Computed values

According to GW (G0W0@r²SCAN), CuY3GeS7 (P6_3, no. 173) has a calculated E_gap of 3.14 eV. Experiment gives CuY3GeS7 (P63) a band gap of 2.12 eV (hexagonal, approximate).

At the r²SCAN+rVV10 level, InHg2CsCl8 (P-1, no. 2) shows a principal component of the electric field gradient at the mercury site of -45.2 ×10²¹ V/m² and an asymmetry parameter of the electric field gradient at Hg of 0.28.

According to r2SCAN, Al2SrTeO6 (C2/c, no. 15) has a m*_pol (electron) of 8.1 m0.

At the r2SCAN level, Y4C2O (Imma, no. 74) shows a plasma energy ħω_p of 1.79 eV, a root-mean-square Fermi velocity of 3.13 ×10⁵ m/s, a ρ·λ of 50.9 ×10⁻¹⁶ Ω m², a plasma frequency along the direction where it is lowest of 1.48 eV, a Drude plasma energy (maximum over directions) of 2.14 eV and a ρ_0λ along the best axis of 34.6 ×10⁻¹⁶ Ω m².

At the r²SCAN+U shifted to the HSE06 gap level, Rh2FeBa4O9 (P321, no. 150) shows a calculated onset–gap separation (E_onset − E_gap) of 0.15 eV and a direct absorption coefficient at 589 nm of 22 per μm.

According to r²SCAN+U shifted to the HSE06 gap, FeSrTeO6 (C2, no. 5) has a direct absorption coefficient at 589 nm of 10 per μm.

At the r²SCAN with HSE06 band edges level, N_O in xenotime YPO4 (I4_1/amd, no. 141) (in the growth that favours it most) shows a formation energy with the Fermi level at midgap of 1.30 eV.

At the r²SCAN with HSE06 band edges level, N_i in BaSiN2 (Cmce, no. 64) shows a number of unpaired electrons in the +1 charge state of 2 and a number of unpaired electrons in the -3 charge state of 0.00.

At the r2SCAN level, PtRu2Ni (Pmma, no. 51) shows a principal component of the electric field gradient at the platinum site of 3.67 ×10²¹ V/m² and an asymmetry parameter of the electric field gradient at Pt of 0.05.

According to r²SCAN with HSE06 band edges, Nb_W in WSrBa2O6 (C2/m, no. 12) (in the growth that favours it most) (remark: further charges may be stable) has a defect formation energy of the -1 charge state for E_F at the valence band edge of 2.06 eV.

According to r2SCAN, CoSc4Sb (C2/c, no. 15) has a principal component of the electric field gradient at the cobalt site of -2.29 ×10²¹ V/m², an asymmetry parameter of the electric field gradient at Co of 0.03, a Co quadrupolar coupling magnitude of 23.2 MHz, a position of the highest-frequency peak in the cobalt NQR spectrum of 4.98 MHz, a principal component of the electric field gradient at the antimony site of 12.3 ×10²¹ V/m² and an asymmetry parameter of the electric field gradient at Sb of 0.20.

At the r²SCAN+U+rVV10 shifted to the HSE06 gap level, VNiBr6 (P-31m, no. 162) shows an index of refraction n for 589 nm light of 1.40 and a direct absorption coefficient at 589 nm of 36 per μm.

At the r²SCAN+SOC level, holes in SnSb2Te4 (R-3m) (remark: The undoped crystal's own electrons and holes change the coefficient by 10 μV/K or more up to 10¹⁸ per cm³ at 300 K, up to 10¹⁹ at 600 K and up to 10²⁰ at 900 K, and the second set's often at heavier doping and lower temperature too. Those values hang on the gap, and on giving electrons and holes the same relaxation time. r2SCAN usually makes a gap too narrow. HSE06 gives these bands a gap of 0.12 eV) shows a Seebeck coefficient at 900 K and a carrier concentration of 1e+18 cm⁻³ of 84 μV K⁻¹, a Seebeck coefficient at 900 K and a carrier concentration of 1e+19 cm⁻³ of 126 μV K⁻¹, a Seebeck coefficient at 900 K and a carrier concentration of 1e+20 cm⁻³ of 222 μV K⁻¹ and a Seebeck coefficient at 900 K and a carrier concentration of 1e+21 cm⁻³ of 99 μV K⁻¹.

According to r2SCAN, K2AmO3 (C2/m) has an average volume per atom of 17.1 Å^3/atom.

According to r2SCAN, VAcLiN3 (Cmcm, no. 63) has a distance to the convex hull of 28 meV atom⁻¹.

According to r2SCAN, La2Ir (Cmc21) has a net spin moment of 0.00 Bohr magnetons per atom.

According to r2SCAN, Al2GaY8 (C2/m, no. 12) has a principal component of the electric field gradient at the gallium site of 1.83 ×10²¹ V/m², an asymmetry parameter of the electric field gradient at Ga of 0.56, a Ga quadrupolar coupling magnitude of 7.56 MHz and a position of the highest-frequency peak in the gallium NQR spectrum of 3.97 MHz.

At the r²SCAN+U level, Au2NiZnO6 (C2/c, no. 15) shows a principal component of the electric field gradient at the gold site of 6.17 ×10²¹ V/m², an asymmetry parameter of the electric field gradient at Au of 0.39, an Au quadrupolar coupling magnitude of 81.6 MHz and a position of the highest-frequency peak in the gold NQR spectrum of 41.8 MHz.

At the r2SCAN level, NbTa3Ti (C2/m, no. 12) shows a universal anisotropy of 0.14.

At the r²SCAN+SOC level, Ga3Rh2Mn (P4/mmm, no. 123) shows an orbital moment of Mn for c-axis magnetisation of 0.026 μ_B, an orbital moment of Rh for c-axis magnetisation of 0.005 μ_B and an orbital moment μ_L of Mn for spins parallel to the a axis of 0.006 μ_B.

According to HSE06+SOC, GaPSb (31.25% Sb)/GaAs on GaAs(001) (remark: the electron barrier from the first layer into the second and hole barrier from the first layer into the second missed their lab checks) has a band offset CBM(GaAs) − CBM(GaP0.6875Sb0.3125) of -0.371 eV.

According to r2SCAN, AlPt2Y (Pnma, no. 62) has a principal component of the electric field gradient at the platinum site of -20.5 ×10²¹ V/m² and an asymmetry parameter of the electric field gradient at Pt of 0.61.

According to r²SCAN+rVV10 with HSE06 band edges, PbSe(111)/Zn2SiO4(21-31) (remark: this method missed its lab check) has a band offset CBM(PbSe) − CBM(Zn2SiO4) of -1.37 eV.

According to r²SCAN+rVV10, SbAs2P (Pm, no. 6) has a r.m.s. amplitude of vibration of antimony parallel to the a axis at 298 K of 0.130 angstrom, a square root of the b-axis mean-square displacement of Sb at 298 K of 0.100 angstrom, a root mean square atomic displacement (Sb, ∥ c, 298 K) of 0.108 angstrom, a r.m.s. amplitude of vibration of arsenic parallel to the a axis at 298 K of 0.148 angstrom, a square root of the b-axis mean-square displacement of As at 298 K of 0.102 angstrom and a root mean square atomic displacement (As, ∥ c, 298 K) of 0.109 angstrom.